Computed values

Q: What does PET-OMat-S (machine-learned potential) give for Ag$_{8}$CuCo (Cmmm) (lattice parameters set to CoCuPt$_{8}$ values) (remark: without LO-TO splitting)?
A: The highest zone-center phonon is 238 cm⁻¹.